First-principles data

1. Si$_{2}$H$_{6}$ adsorbed on amorphous Al$_{2}$O$_{3}$ (F: 7.2 nm⁻²), intact molecule, surface coverage 0.90 nm^-2: r2SCAN+rVV10 (remark: one small patch, and a learned potential made the glass; the surface is metastable, as it has a lower form) VL shift upon adsorption -0.58 eV
2. Si$_{2}$H$_{6}$ on Si(111) terminated by one H atom per surface Si atom, intact molecule, surface coverage 0.87 nm^-2: r2SCAN+rVV10 VL shift upon adsorption 0.01 eV